Compound & Space group & Theory & Average volume per atom [A^3/atom] \\
\hline
CsVTeO6 & Imma & DFT (r2SCAN) & 14.0 \\